First-principles data

Task: estimate the HISS result for the MnNi₃(0001) surface [P6₃/mmc] (6.1 Å thick).
Answer: largest local spin magnetic moment μ_spin 4.268 Bohr magnetons

Q: What does DFT (r2SCAN) give for the (010) surface of KSr2RuO5 [Immm] (6.1 Å film) (remark: not the ground state)?
A: The largest local spin magnetic moment μ_spin is 1.600 Bohr magnetons.

Task: estimate the DFT-PBEsol result for CsCrP2S7 [C2].
Answer: largest local spin magnetic moment μ_spin 2.653 Bohr magnetons

Task: estimate the r2SCANh result for RbCrSe2 [R3m].
Answer: largest local spin magnetic moment μ_spin 3.190 Bohr magnetons